HSE predicts that monoclinic Mg4PCl5 in C2/m has a calculated E_g (direct) of 2.88 eV.
HSE gives orthorhombic PbTa2O6 in Amm2 a calculated E_g (direct) of 3.99 eV.
HSE predicts that SrSn3S4 in Cm has a calculated E_g (direct) of 1.74 eV.
HSE predicts that β-AgVO3 in Cm has a calculated E_g (direct) of 2.79 eV.
HSE gives trigonal LaTh3N5 in P3m1 a calculated E_g (direct) of 2.12 eV.
HSE gives cubic Rb2SiF6 in Fm-3m a calculated E_g (direct) of 9.57 eV.
HSE predicts that cubic NaLaPo2 in Fd-3m has a calculated E_g (direct) of 1.66 eV.
HSE predicts that Au2WTe4 in I-42m has a calculated E_g (direct) of 0.92 eV.
HSE gives tetragonal Mg10Os4SiH24 in I4/m a calculated E_g (direct) of 3.25 eV.
DFT-LDA predicts that orthorhombic Li2CdSiO4 in Pmn21 has a calculated E_g (direct) of 3.30 eV.
r²SCAN predicts that monoclinic ZnSc2Al2O7 in Pm has a calculated E_g (direct) of 4.27 eV.
HSE predicts that trigonal Y2O2Te in P-3m1 has a calculated E_g (direct) of 1.59 eV and a D_calc of 5.94 g/cm³.
r²SCAN predicts that monoclinic U2Nb2O11 in C2/m has a calculated E_g (direct) of 1.20 eV.
HSE predicts that Sm3ReO8 in P21/c (remark: 4f levels left out) has a calculated E_g (direct) of 3.10 eV.
HSE predicts that monoclinic UV2O8 in C2/m has a calculated E_g (direct) of 3.47 eV.
HSE predicts that rhombohedral CsLuS2 in R-3m has a calculated E_g (direct) of 3.76 eV.